Calculated properties

Task: estimate the ωB97X-D3(BJ) result for the transition state of the gas-phase reaction Hf(CH3O)(MeCp)2(CH3) + cyclo[OSiH2OSiH2] → Hf(OSiH2OSiH2CH3)(CH3O)(MeCp)2 (singlet path; second reactant: a molecular model of a siloxane ring of two Si; surface modeled: silica).
Answer: Si-C distance (forming bond) 2.68 Å and Si-C Mayer bond order (forming bond) 0.23

Task: estimate the ωB97X-D3(BJ) result for the protolytic elimination of CH<sub>4</sub> from SiCl(CH<sub>3</sub>)<sub>3</sub> + HCl to form SiCl<sub>2</sub>(CH<sub>3</sub>)<sub>2</sub> in the gas phase.
Answer: Si-C distance (reacting bond in the first reactant) 1.86 Å, Si-C Mayer bond order (reacting bond in the first reactant) 1.15, Hirshfeld charge on the Si in the first reactant 0.39 e, H-Cl distance (reacting bond in the second reactant) 1.28 Å and H-Cl Mayer bond order (reacting bond in the second reactant) 0.99

Task: estimate the B3LYP-D4/C-PCM result for the first transition state in the aqueous cleavage of the Si-C bond of Si(OH)3-CH=CH2 (a cluster model of a low-k film, as made or after a plasma) by HF (3 further explicit waters, etchant at 1 mol/L, associative path; at this point: Si-F forms and H transfer).
Answer: Si-C distance (bond to the leaving group) 1.861 Å, magnitude of the imaginary frequency 159 cm-1, Si-F distance (forming bond) 2.155 Å and angle between the forming bond and the bond to the leaving group 82 degrees

Q: What does B3LYP-D4/C-PCM give for the intermediate in the aqueous cleavage of the Si-C bond of Si(CH3)3-CH3 (a cluster model of a low-k organosilicate) by acid hydrolysis with H3O⁺ (3 further explicit waters, etchant at 1 mol/L, dissociative path; at this point: with the bond broken and nothing in its place)?
A: The Si-C distance (bond to the leaving group) is 2.573 Å.

Q: What does ωB97X-D3(BJ) give for the gas-phase formation of CH<sub>3</sub>Si(CH<sub>3</sub>)<sub>2</sub>SiH<sub>3</sub> and CH<sub>4</sub> from Si(CH<sub>3</sub>)<sub>4</sub> and SiH<sub>4</sub> by silylation?
A: The Si-C distance (reacting bond in the first reactant) is 1.88 Å, the Si-C Mayer bond order (reacting bond in the first reactant) is 1.12, the Hirshfeld charge on the Si in the first reactant is 0.39 e, the H-Si distance (reacting bond in the second reactant) is 1.48 Å and the H-Si Mayer bond order (reacting bond in the second reactant) is 0.96.

Q: What does B3LYP-D4/C-PCM give for the intermediate in the aqueous cleavage of the Si-C bond of SiF3-CH(SiH3)2 (a cluster model of SiC or SiCO) by acid hydrolysis with H3O⁺ (3 further explicit waters, etchant at 1 mol/L, associative path; at this point: adduct)?
A: The Si-C distance (bond to the leaving group) is 1.866 Å, the Si-O distance (new bond) is 1.699 Å and the angle between the new bond and the bond to the leaving group is 122 degrees.

Task: estimate the ωB97X-D3(BJ) result for gas-phase ligand exchange between SiH(CH<sub>3</sub>)<sub>3</sub> and AlH<sub>3</sub> to form SiH<sub>2</sub>(CH<sub>3</sub>)<sub>2</sub> and AlH<sub>2</sub>(CH<sub>3</sub>).
Answer: Si-C distance (reacting bond in the first reactant) 1.87 Å, Si-C Mayer bond order (reacting bond in the first reactant) 1.11, Hirshfeld charge on the Si in the first reactant 0.36 e, Al-H distance (reacting bond in the second reactant) 1.59 Å, Al-H Mayer bond order (reacting bond in the second reactant) 0.95 and Hirshfeld charge on the Al in the second reactant 0.49 e

Q: What does B3LYP-D4/C-PCM give for the intermediate in the aqueous cleavage of the Si-C bond of Si(OH)3-CH(SiH3)2 (a cluster model of SiC or SiCO) by HF2⁻ (3 further explicit waters, etchant at 1 mol/L, associative path; at this point: adduct)?
A: The Si-C distance (bond to the leaving group) is 1.883 Å, the Si-F distance (new bond) is 1.760 Å and the angle between the new bond and the bond to the leaving group is 91 degrees.